crystal & symmetry & functional & largest screened d-shell local moment in the paramagnetic phase [μB] & maximum equal-time d-shell moment [μB] & QP mass enhancement \\
\hline
TiTaWAl & P4mm & PBEsol+DMFT & 0.083 & 1.606 & 1.042 \\